r2SCAN+U predicts that the silver copper iron oxide AgCuFe2O4 in P-6m2 (temp. 300 K) has a frequency ω at which the normalized cumulative κ_L reaches 50% of 82 cm^-1 and a frequency ω at which the normalized cumulative κ_L reaches 90% of 197 cm^-1.

DFT (r2SCAN) gives Gd3AlC in Pm-3m an average phonon frequency of 170 cm^-1, a first-moment Debye temperature of 325 K, a maximum phonon gap width Δω_max of 37 cm^-1, a zero-point vibrational energy (ZPVE) of 31.5 meV atom⁻¹ and a specific isochoric heat capacity c_v at T = 298 K of 0.226 J/(g K).

r2SCAN with spin–orbit coupling predicts that conduction-band electrons in potassium sodium thorium fluoride KNaThF6 in P-3 (remark: The electrons are so heavy that they may hop rather than move in bands, which the calculation assumes) has a thermoelectric power at room temperature and a carrier density of 1e+18 cm⁻³ of -770 μV/K, a thermoelectric power at room temperature and a carrier density of 1e+19 cm⁻³ of -572 μV/K, a thermoelectric power at room temperature and a carrier density of 1e+20 cm⁻³ of -373 μV/K and a thermoelectric power at room temperature and a carrier density of 1e+21 cm⁻³ of -171 μV/K.

r2SCAN with spin–orbit coupling predicts that holes in PuBr3-type neodymium tribromide has a maximum power factor divided by relaxation time at room temperature of 5.4 ×10¹⁰ W/(m K² s), a maximum power factor divided by relaxation time at 600 K of 14 ×10¹⁰ W/(m K² s) and a maximum power factor divided by relaxation time at 900 K of 23 ×10¹⁰ W/(m K² s).

DFT (r2SCAN) gives the nickel germanide Ni8Ge in I4/mmm a √⟨u²⟩ per Cartesian component for Ni at 298 K of 0.067 angstrom and a √⟨u²⟩ per Cartesian component for Ge at 298 K of 0.069 angstrom.

DFT (r2SCAN) gives the gadolinium rhenium oxide Gd2ReO5 in P4/n a dω/dP of the highest-frequency phonon of 2.8 cm-1/GPa, a Grueneisen coefficient of the highest-lying vibrational mode of 0.51, a γ_min for phonon modes with ω ≥ 50 cm-1 of 0.32 and an incompressibility of 142 GPa.

r2SCAN+rVV10 predicts that Rb2LiVS4 in Fddd has a formation enthalpy of -1.38 eV/atom.

DFT (r2SCAN) predicts that dimolybdenum nitride (Mo2N) in Pmmn has an intrinsic resistivity at 300 K of 26.0 uOhm cm.

DFT (r2SCAN) gives layered double perovskite La2CuSnO6 (temp. 600 K) a phonon thermal conductivity along the a axis of 1.9 W/m-K, a b-direction phonon thermal conductivity k_ph of 2.1 W/m-K and a phonon thermal conductivity parallel to c of 1.3 W/m-K.

hybrid DFT (HSE06) predicts that La2Te4O11 in C2/c has an ion-clamped dielectric constant of 4.02, a real part of the refractive index of 2.01, an optical birefringence of 0.246, a normal-incidence reflectivity from ε_∞ of 0.112 and a clamped-ion polarisability of 32.7 Å³ per formula unit.

HSE06 with spin–orbit coupling predicts that holes in B1 potassium hydride has a thermoelectric power at 600 K and a carrier density of 1e+18 cm⁻³ of 858 μV/K, a thermoelectric power at 600 K and a carrier density of 1e+19 cm⁻³ of 659 μV/K, a thermoelectric power at 600 K and a carrier density of 1e+20 cm⁻³ of 461 μV/K and a thermoelectric power at 600 K and a carrier density of 1e+21 cm⁻³ of 266 μV/K.

r2SCAN with spin–orbit coupling gives holes in Ag2MgSnSe4 in I-42m (remark: The undoped crystal's own electrons and holes change the coefficient by 10 μV/K or more up to 10¹⁸ per cm³ at 600 K and up to 10¹⁹ at 900 K, and the second set's often at heavier doping and lower temperature too. Those values, of which some even have their sign reversed, hang on the gap, and on giving electrons and holes the same relaxation time. r2SCAN usually makes a gap too narrow. HSE06 gives these bands a gap of 0.97 eV) a thermoelectric power at 900 K and a carrier density of 1e+18 cm⁻³ of -139 μV/K, a thermoelectric power at 900 K and a carrier density of 1e+19 cm⁻³ of 269 μV/K, a thermoelectric power at 900 K and a carrier density of 1e+20 cm⁻³ of 342 μV/K and a thermoelectric power at 900 K and a carrier density of 1e+21 cm⁻³ of 173 μV/K.